At the transition-state theory on ωB97M-V//r²SCAN+rVV10 level, the reaction [C4H10O2Si]H* + Ru(EtCp)2 → [C4H10O2Si]Ru(EtCp)* + EtCpH (Ru(EtCp)2 = bis(ethylcyclopentadienyl)ruthenium) at a full inhibitor layer of butyltrihydroxysilane (bound by Si(nBu)(OH)3 + H* → SiC4H11O2* + H2O; 2.8 per nm²), less one molecule per cell, on OH-terminated amorphous SiO2 (4.1 OH nm⁻²) (at a gas pressure of 10 Pa, in a 1.45 nm² simulation cell) (remark: not checked against measurements; one patch of a glass that a learned potential made; the separated products may be too high; the slab has a lower form; with estimated vibrations) shows a log10 of the desorption rate constant of the gaseous product in s⁻¹ at 250 °C of 6.9. According to transition-state theory on optB88-vdW//r²SCAN+rVV10, the reaction Ru(EtCp)2 → C14H17Ru* + H* (by C-H scission, on the surface's metal atoms; Ru(EtCp)2 = bis(ethylcyclopentadienyl)ruthenium) at a full inhibitor layer of aniline (bound by aniline → C6H6N* + ½ H2; 3.5 per nm²), less one molecule per cell, on (110)-oriented W with a (2×1) superstructure of O in threefold hollows (one O per two surface W atoms) (at a gas pressure of 10 Pa, in a 1.70 nm² simulation cell) (remark: not checked against measurements; assumes that the H is carried off; with estimated vibrations) has a log10 of the net turnover frequency in s⁻¹ at 150 °C, neglecting competing reactions of -2.2, a log10 of the net turnover frequency in s⁻¹ at 250 °C, neglecting competing reactions of -1.1 and a log10 of the net turnover frequency in s⁻¹ at 350 °C, neglecting competing reactions of -1.0. At the transition-state theory on ωB97M-V//r²SCAN+rVV10 level, the reaction Ru(tmm)(CO)3 → Ru(tmm)(CO)2* + CO (Ru(tmm)(CO)3 = tricarbonyl(trimethylenemethane)ruthenium) on Ge(100)-(2×1):H with one H per dimer atom (at a gas pressure of 10 Pa, in a 1.28 nm² simulation cell) (remark: r2SCAN+rVV10 missed its lab check on sticking probabilities; with estimated vibrations) shows a log10 of the forward rate constant from the adsorbed state (s⁻¹) at 250 °C of -1.2. According to transition-state theory on HSE06-D3(BJ)//r²SCAN+rVV10, the reaction [C2H5O]* + Ru(tmm)(CO)3 → [C2H5O]Ru(tmm)(CO)2* + CO (Ru(tmm)(CO)3 = tricarbonyl(trimethylenemethane)ruthenium) at a full inhibitor layer of ethanol (bound by EtOH + OH* → C2H5O* + H2O; 3.4 per nm²), less one molecule per cell, on a-MoO3 with 4.1 OH/nm² (Mo native oxide model) (at a gas pressure of 10 Pa, in a 1.46 nm² simulation cell) (remark: not checked against measurements; from a constrained structure, not a true saddle; one patch of a glass that a learned potential made; with estimated vibrations) has a log10 of the net turnover frequency in s⁻¹ at 150 °C, neglecting competing reactions of -17.8, a log10 of the net turnover frequency in s⁻¹ at 250 °C, neglecting competing reactions of -14.5 and a log10 of the net turnover frequency in s⁻¹ at 350 °C, neglecting competing reactions of -12.2. According to transition-state theory on r²SCAN+rVV10, the reaction Ru(acac)3 → Ru(acac)2* + acac* (Ru(acac)3 = tris(acetylacetonato)ruthenium) at a full inhibitor layer of bis(dimethylamino)dimethylsilane (bound by SiMe2(NMe2)2 → SiC6H17N2* + ½ H2; 1.9 per nm²) on bare Ru(0001) (1.57 nm² cell, gas at 10 Pa) (remark: not checked against measurements; a structure isn't fully relaxed; a surface atom is drawn up, over an unknown barrier; from a constrained structure, not a true saddle; the final products' energy is unknown; with estimated vibrations) has a log10 of the net turnover frequency in s⁻¹ at 150 °C, neglecting competing reactions of -60.0, a log10 of the net turnover frequency in s⁻¹ at 250 °C, neglecting competing reactions of -49.9 and a log10 of the net turnover frequency in s⁻¹ at 350 °C, neglecting competing reactions of -43.1. According to transition-state theory on optB88-vdW//r²SCAN+rVV10, the reaction CoCp2 → Co(C5H5)* + C5H5* (CoCp2 = bis(cyclopentadienyl)cobalt) on amorphous HfO2 with 6.7 OH per nm² (1.19 nm² cell, gas at 10 Pa) (remark: r2SCAN+rVV10 missed its lab check on sticking probabilities; a lower path may exist; a spin crossing wasn't calculated; a structure isn't fully relaxed; its electronic state is in doubt; one patch of a glass that a learned potential made; the path was followed in a higher electronic state; the product can fall back, so it assumes a further step that takes 1 s; the saddle covers only part of the step; with estimated vibrations) has a log10 of the net turnover frequency in s⁻¹ at 150 °C, neglecting competing reactions of -21.6, a log10 of the net turnover frequency in s⁻¹ at 250 °C, neglecting competing reactions of -19.9, a log10 of the net turnover frequency in s⁻¹ at 350 °C, neglecting competing reactions of -18.9 and a log10 of the net turnover frequency in s⁻¹ at 450 °C, neglecting competing reactions of -18.1. According to r²SCAN+rVV10, the reaction Ru(C6H6)* + H2 → Ru(H2)* + C6H6 (with the co-reactant's H-H bond parted) on hydroxylated monoclinic ZrO2(-111), with 4.5 bridging OH per nm², carrying the product of Ru(C6H6)(chd) → Ru(C6H6)* + chd (lateral cell area: 1.33 nm²) has a d(Ru–H) of the new bond in the product of 1.65 angstrom. According to r²SCAN+rVV10, the reaction Ru(EtCp)2 → C14H17Ru* + H* (by C-H scission; Ru(EtCp)2 = bis(ethylcyclopentadienyl)ruthenium) at a full inhibitor layer of (dimethylamino)dimethyl(octyl)silane (bound by SiMe2(nOct)(NMe2) → SiC12H28N* + ½ H2; 1.3 per nm²), less one molecule per cell, on Cu(111) (clean surface) (lateral cell area: 1.48 nm²) has a Bader partial charge on the reacting Cu atom in the transition-state structure of 0.11 e, a Bader partial charge on the reacting C atom in the transition-state structure of -0.31 e and a Bader partial charge on the reacting H atom in the transition-state structure of -0.07 e. At the transition-state theory on rev-vdW-DF2//r²SCAN+rVV10 level, tricarbonyl(trimethylenemethane)ruthenium adsorbed on a full inhibitor layer of ethanol (bound by EtOH + OH* → C2H5O* + H2O; 5.7 per nm²), less one molecule per cell, on wurtzite CoO(0001) with 5.7 bridging OH per nm² (a model of cobalt's native oxide) (1.40 nm² cell, gas at 10 Pa) (remark: not checked against measurements; this method nearly closes the oxide's gap; with estimated vibrations) shows a log10 of the equilibrium fractional coverage of the molecular (non-dissociated) precursor state at 250 °C, ignoring its reactions of -11.6. At the HSE06-D3(BJ)//r²SCAN+rVV10 level, MoCl5 adsorbed on a full inhibitor layer of (dimethylamino)trimethylsilane (bound by SiMe3(NMe2) + H* → SiC3H9* + C2H7N; 3.4 per nm²) on Si(100)(2×1) saturated with one OH/H pair per dimer (all OH on one side of the row) (lateral cell area: 1.18 nm²) (remark: not checked against measurements; its electronic state is in doubt) shows an adsorption energy for molecular (undissociated) adsorption, negative if favourable of -0.62 eV. According to rev-vdW-DF2//r²SCAN+rVV10, the reaction SiH3Cl → SiH3* + Cl* (opening one of the surface's Si-Ge bonds) on Si0.5Ge0.5(100)-(2×1), with one Cl on each dimer atom (1.22 nm² cell) (remark: not checked against measurements; one random arrangement of the alloy) has a reaction energy before product desorption, relative to the separated reactants of 1.01 eV. According to transition-state theory on rev-vdW-DF2//r²SCAN+rVV10, the reaction ZnEt2 → ZnEt* + Et* (ZnEt2 = diethylzinc) at a full inhibitor layer of butanethiol (bound by BuSH → C4H9S* + ½ H2; 5.6 per nm²), less one molecule per cell, on bare TiN(100) (1.78 nm² cell, gas at 10 Pa) (remark: not checked against measurements; from a constrained structure, not a true saddle; other bonds change too; the inhibitors move aside, over an unknown barrier; the reference layer relaxed to a lower form; the top may be a constrained point on the way into the layer; with estimated vibrations) has a log10 of the forward rate constant from the adsorbed state (s⁻¹) at 250 °C of 2.7. At the transition-state theory on rev-vdW-DF2//r²SCAN+rVV10 level, the reaction Ru(tmm)(CO)3 → RuC7H6O3* (in which the surface's O-H bond parts; Ru(tmm)(CO)3 = tricarbonyl(trimethylenemethane)ruthenium) on (0001)-oriented hexagonal La2O3 with a hydroxyl-terminated surface carrying 10.0 OH sites per nm² (at a gas pressure of 10 Pa, in a 1.20 nm² simulation cell) (remark: this method missed its lab check on sticking probabilities; includes a rearrangement of the surface; the product can fall back, so it assumes a further step that takes 1 s; the slab has a lower form; the surface has many forms, and lower ones may exist) shows a log10 of the net turnover frequency in s⁻¹ at 150 °C, neglecting competing reactions of -3.5, a log10 of the net turnover frequency in s⁻¹ at 250 °C, neglecting competing reactions of -5.7, a log10 of the net turnover frequency in s⁻¹ at 350 °C, neglecting competing reactions of -7.2 and a log10 of the net turnover frequency in s⁻¹ at 450 °C, neglecting competing reactions of -8.3. At the r²SCAN+rVV10 level, the reaction N-H* + Ni(dmap)2 → N-Ni(dmap)* + Hdmap (Ni(dmap)2 = bis(1-dimethylamino-2-propoxo)nickel) on amorphous Si3N4 surface with 4.3 NH2 nm⁻² and 4.3 NH nm⁻² (lateral cell area: 2.33 nm²) (remark: not checked against measurements; its edge-sharing tetrahedra may be unusually reactive; one patch of a glass that a learned potential made; the slab has a lower form) shows a ΔE_rxn (separated reactants → separated products) of 0.91 eV and a reaction energy including product desorption, relative to the separated reactants, with the surface annealed of 0.62 eV. At the optB88-vdW//r²SCAN+rVV10 level, tricarbonyl(trimethylenemethane)ruthenium adsorbed on a full inhibitor layer of bis(dimethylamino)dimethylsilane (bound by SiMe2(NMe2)2 → SiC4H12N* + C2H6N*; 1.3 per nm²), less one molecule per cell, on clean C54-TiSi2(001) surface (lateral cell area: 1.57 nm²) (remark: not checked against measurements; includes a rearrangement of the surface; the adsorbed molecule has taken so much charge that it has all but reacted; the slab has a lower form) shows an adsorption energy for molecular (undissociated) adsorption, negative if favourable of -2.88 eV. At the transition-state theory on optB88-vdW//r²SCAN+rVV10 (no better than guessing on published processes) level, the initial uptake of tricarbonyl(trimethylenemethane)ruthenium with no inhibitor on bare Ru(0001) versus β-Si3N4(0001) with 6.0 Si-H and 6.0 NH per nm² (precursor gas at 10 Pa) (remark: r2SCAN+rVV10 missed its lab check on sticking probabilities; first steps on ideal surfaces, not a film's selectivity; this approach missed its lab check on selectivity; uptake on H-terminated Si3N4 is rough; uptake on Ru(0001) may be too high) shows a log10 uptake-rate ratio, Ru(0001) vs. H-terminated Si3N4, at 150 °C of 18.2, a log10 uptake-rate ratio, Ru(0001) vs. H-terminated Si3N4, at 250 °C of 15.8 and a log10 uptake-rate ratio, Ru(0001) vs. H-terminated Si3N4, at 350 °C of 14.1.